Q: What does HSE06 with spin–orbit coupling give for Hg₀.₃₁₂₅Mg₀.₆₈₇₅Se/In₀.₅₆₂₅Ga₀.₄₃₇₅P₀.₃₇₅Sb₀.₆₂₅, pseudomorphic on InAs(110)?
A: The valence band lineup (Hg₀.₃₁₂₅Mg₀.₆₈₇₅Se measured from In₀.₅₆₂₅Ga₀.₄₃₇₅P₀.₃₇₅Sb₀.₆₂₅) is -1.40 eV, the computed energy gap of Hg₀.₃₁₂₅Mg₀.₆₈₇₅Se is 1.81 eV and the computed energy gap of In₀.₅₆₂₅Ga₀.₄₃₇₅P₀.₃₇₅Sb₀.₆₂₅ is 0.467 eV.

Q: What does a dielectric-dependent hybrid with spin–orbit coupling give for β-Al₀.₂₅Ga₁.₇₅O₃/β-Al₀.₅In₀.₂₅Ga₁.₂₅O₃, pseudomorphic on β-Al₀.₂₅Ga₁.₇₅O₃(2̄01) (remark: this method failed a lab check: barrier for holes)?
A: The valence band lineup (β-Al₀.₂₅Ga₁.₇₅O₃ measured from β-Al₀.₅In₀.₂₅Ga₁.₂₅O₃) is -0.159 eV.

Task: estimate the HSE06 with spin–orbit coupling result for Al₀.₁₈₇₅Ga₀.₈₁₂₅N/In₀.₂₅Al₀.₃₁₂₅Ga₀.₄₃₇₅N, pseudomorphic on Al₀.₁₈₇₅Ga₀.₈₁₂₅N(0001) (remark: this method failed a lab check: barrier for holes).
Answer: valence band lineup (Al₀.₁₈₇₅Ga₀.₈₁₂₅N measured from In₀.₂₅Al₀.₃₁₂₅Ga₀.₄₃₇₅N) -0.145 eV

Q: What does HSE06 with spin–orbit coupling give for Ge/Al₀.₂₅Ga₀.₇₅As₀.₇₅P₀.₂₅, pseudomorphic on Ge(110)?
A: The valence band lineup (Ge measured from Al₀.₂₅Ga₀.₇₅As₀.₇₅P₀.₂₅) is 0.825 eV, the computed energy gap of Ge is 0.716 eV and the computed energy gap of Al₀.₂₅Ga₀.₇₅As₀.₇₅P₀.₂₅ is 1.77 eV.

Q: What does a dielectric-dependent hybrid with spin–orbit coupling give for AgNbO3/PbHf0.5Ti0.5O3 on PbHf0.75Ge0.25O3(001)?
A: The valence band lineup (AgNbO₃ measured from PbHf₀.₅Ti₀.₅O₃) is -0.0113 eV, the computed energy gap of AgNbO₃ is 2.20 eV and the computed energy gap of PbHf₀.₅Ti₀.₅O₃ is 3.27 eV.

Q: What does HSE06 with spin–orbit coupling give for Al₀.₁₈₇₅Ga₀.₈₁₂₅N/In₀.₁₂₅Al₀.₁₂₅Ga₀.₇₅N, pseudomorphic on Al₀.₁₈₇₅Ga₀.₈₁₂₅N(101̄0) (remark: this method failed a lab check: barrier for holes)?
A: The valence band lineup (Al₀.₁₈₇₅Ga₀.₈₁₂₅N measured from In₀.₁₂₅Al₀.₁₂₅Ga₀.₇₅N) is -0.200 eV.

Q: What does a dielectric-dependent hybrid with spin–orbit coupling give for β-In0.25Ga1.75O3/β-AlIn0.25Ga0.75O3 on β-In0.25Ga1.75O3(010) (remark: this method failed a lab check: barrier for holes)?
A: The valence band lineup (β-In₀.₂₅Ga₁.₇₅O₃ measured from β-AlIn₀.₂₅Ga₀.₇₅O₃) is 0.0166 eV.

Task: estimate the HSE06 with spin–orbit coupling result for GaSb/Hg₀.₀₆₂₅Zn₀.₁₂₅Cd₀.₈₁₂₅Se, pseudomorphic on GaSb(110).
Answer: valence band lineup (GaSb measured from Hg₀.₀₆₂₅Zn₀.₁₂₅Cd₀.₈₁₂₅Se) 1.39 eV, computed energy gap of GaSb 0.593 eV and computed energy gap of Hg₀.₀₆₂₅Zn₀.₁₂₅Cd₀.₈₁₂₅Se 1.28 eV

Q: What does HSE06 with spin–orbit coupling give for GaSb/Hg₀.₀₆₂₅Zn₀.₉₃₇₅Te, pseudomorphic on GaSb(110)?
A: The valence band lineup (GaSb measured from Hg₀.₀₆₂₅Zn₀.₉₃₇₅Te) is 0.709 eV, the computed energy gap of GaSb is 0.593 eV and the computed energy gap of Hg₀.₀₆₂₅Zn₀.₉₃₇₅Te is 1.77 eV.

Q: What does HSE06 with spin–orbit coupling give for Ge₀.₉₃₇₅Sn₀.₀₆₂₅/Hg₀.₁₂₅Mg₀.₈₇₅S₀.₇₅Se₀.₂₅, pseudomorphic on In₀.₃₁₂₅Ga₀.₆₈₇₅As(110)?
A: The valence band lineup (Ge₀.₉₃₇₅Sn₀.₀₆₂₅ measured from Hg₀.₁₂₅Mg₀.₈₇₅S₀.₇₅Se₀.₂₅) is 2.62 eV, the computed energy gap of Ge₀.₉₃₇₅Sn₀.₀₆₂₅ is 0.181 eV and the computed energy gap of Hg₀.₁₂₅Mg₀.₈₇₅S₀.₇₅Se₀.₂₅ is 3.03 eV.

Q: What does HSE06 with spin–orbit coupling give for InP/Zn₀.₀₆₂₅Mg₀.₉₃₇₅Se, pseudomorphic on ZnSe₀.₃₁₂₅Te₀.₆₈₇₅(110)?
A: The valence band lineup (InP measured from Zn₀.₀₆₂₅Mg₀.₉₃₇₅Se) is 1.35 eV, the computed energy gap of InP is 1.23 eV and the computed energy gap of Zn₀.₀₆₂₅Mg₀.₉₃₇₅Se is 3.35 eV.

Task: estimate the a dielectric-dependent hybrid with spin–orbit coupling result for β-Al₁.₅In₀.₅O₃/β-Ga₂O₃, pseudomorphic on β-Ga₂O₃(010) (remark: this method failed a lab check: barrier for holes).
Answer: valence band lineup (β-Al₁.₅In₀.₅O₃ measured from β-Ga₂O₃) -0.225 eV

Q: What does HSE06 with spin–orbit coupling give for Hg0.25Mg0.75S0.875Te0.125/Al0.875Ga0.125P0.375Sb0.625 on InP(110)?
A: The valence band lineup (Hg₀.₂₅Mg₀.₇₅S₀.₈₇₅Te₀.₁₂₅ measured from Al₀.₈₇₅Ga₀.₁₂₅P₀.₃₇₅Sb₀.₆₂₅) is -1.34 eV, the computed energy gap of Hg₀.₂₅Mg₀.₇₅S₀.₈₇₅Te₀.₁₂₅ is 2.18 eV and the computed energy gap of Al₀.₈₇₅Ga₀.₁₂₅P₀.₃₇₅Sb₀.₆₂₅ is 1.38 eV.

Task: estimate the HSE06 with spin–orbit coupling result for Al₀.₁₈₇₅Ga₀.₈₁₂₅N/GaN, pseudomorphic on GaN(0001) (remark: this method failed a lab check: barrier for holes).
Answer: valence band lineup (Al₀.₁₈₇₅Ga₀.₈₁₂₅N measured from GaN) -0.138 eV

Task: estimate the a dielectric-dependent hybrid with spin–orbit coupling result for β-Al₀.₇₅In₀.₅Ga₀.₇₅O₃/β-Ga₂O₃, pseudomorphic on β-Al₀.₅Ga₁.₅O₃(010) (remark: this method failed a lab check: barrier for holes).
Answer: valence band lineup (β-Al₀.₇₅In₀.₅Ga₀.₇₅O₃ measured from β-Ga₂O₃) 0.119 eV

Task: estimate the HSE06 with spin–orbit coupling result for Al₀.₅₆₂₅Ga₀.₄₃₇₅As₀.₄₃₇₅Sb₀.₅₆₂₅/Hg₀.₂₅Mg₀.₇₅S₀.₈₇₅Te₀.₁₂₅, pseudomorphic on InP(110).
Answer: valence band lineup (Al₀.₅₆₂₅Ga₀.₄₃₇₅As₀.₄₃₇₅Sb₀.₅₆₂₅ measured from Hg₀.₂₅Mg₀.₇₅S₀.₈₇₅Te₀.₁₂₅) 1.44 eV, computed energy gap of Al₀.₅₆₂₅Ga₀.₄₃₇₅As₀.₄₃₇₅Sb₀.₅₆₂₅ 1.41 eV and computed energy gap of Hg₀.₂₅Mg₀.₇₅S₀.₈₇₅Te₀.₁₂₅ 2.18 eV

Task: estimate the HSE06 with spin–orbit coupling result for Ge/In₀.₃₇₅Ga₀.₆₂₅P, pseudomorphic on GaAs(110).
Answer: valence band lineup (Ge measured from In₀.₃₇₅Ga₀.₆₂₅P) 0.975 eV, computed energy gap of Ge 0.711 eV and computed energy gap of In₀.₃₇₅Ga₀.₆₂₅P 1.93 eV

Q: What does a dielectric-dependent hybrid with spin–orbit coupling give for K0.5Na0.5SbO3/PbHfO3 on KNbO3(001)?
A: The valence band lineup (K₀.₅Na₀.₅SbO₃ measured from PbHfO₃) is -1.21 eV, the computed energy gap of K₀.₅Na₀.₅SbO₃ is 1.90 eV and the computed energy gap of PbHfO₃ is 3.06 eV.

Task: estimate the a dielectric-dependent hybrid with spin–orbit coupling result for Sr₀.₅Pb₀.₅ZrO₃/Sr₀.₅Pb₀.₅SnO₃, pseudomorphic on SrZrO₃(001).
Answer: valence band lineup (Sr₀.₅Pb₀.₅ZrO₃ measured from Sr₀.₅Pb₀.₅SnO₃) 0.386 eV, computed energy gap of Sr₀.₅Pb₀.₅ZrO₃ 4.29 eV and computed energy gap of Sr₀.₅Pb₀.₅SnO₃ 3.16 eV

Q: What does a dielectric-dependent hybrid with spin–orbit coupling give for AgNbO3/KTa0.25Nb0.75O3 on AgNbO3(001)?
A: The valence band lineup (AgNbO₃ measured from KTa₀.₂₅Nb₀.₇₅O₃) is 0.834 eV, the computed energy gap of AgNbO₃ is 2.26 eV and the computed energy gap of KTa₀.₂₅Nb₀.₇₅O₃ is 3.10 eV.

Task: estimate the HSE06 with spin–orbit coupling result for InAs₀.₃₁₂₅Sb₀.₆₈₇₅/InAs₀.₄₃₇₅Sb₀.₅₆₂₅, pseudomorphic on InAs₀.₄₃₇₅Sb₀.₅₆₂₅(001) (remark: a layer has next to no gap).
Answer: valence band lineup (InAs₀.₃₁₂₅Sb₀.₆₈₇₅ measured from InAs₀.₄₃₇₅Sb₀.₅₆₂₅) 0.111 eV and computed energy gap of InAs₀.₄₃₇₅Sb₀.₅₆₂₅ 0.0143 eV

Task: estimate the a dielectric-dependent hybrid with spin–orbit coupling result for NaTa₀.₇₅Sb₀.₂₅O₃/LaAlO₃, pseudomorphic on NdGaO₃(001).
Answer: valence band lineup (NaTa₀.₇₅Sb₀.₂₅O₃ measured from LaAlO₃) -0.442 eV, computed energy gap of NaTa₀.₇₅Sb₀.₂₅O₃ 4.89 eV and computed energy gap of LaAlO₃ 5.44 eV

Task: estimate the HSE06 with spin–orbit coupling result for CdS0.75Te0.25/In0.5Al0.1875Ga0.3125As on InP(110).
Answer: valence band lineup (CdS₀.₇₅Te₀.₂₅ measured from In₀.₅Al₀.₁₈₇₅Ga₀.₃₁₂₅As) -0.576 eV, computed energy gap of CdS₀.₇₅Te₀.₂₅ 1.38 eV and computed energy gap of In₀.₅Al₀.₁₈₇₅Ga₀.₃₁₂₅As 0.921 eV

Task: estimate the a dielectric-dependent hybrid with spin–orbit coupling result for La₀.₅Bi₀.₅ScO₃/BaTiO₃, pseudomorphic on CaSnO₃(001).
Answer: valence band lineup (La₀.₅Bi₀.₅ScO₃ measured from BaTiO₃) 0.814 eV, computed energy gap of La₀.₅Bi₀.₅ScO₃ 3.78 eV and computed energy gap of BaTiO₃ 3.20 eV